Computed values

When Li5Ni2Fe5O12 (space group C2) is calculated with r²SCAN+U, the bulk modulus is 153 GPa. When tetragonal SrTiN2 (space group P4/nmm) is calculated with r²SCAN, the bulk modulus is 131 GPa.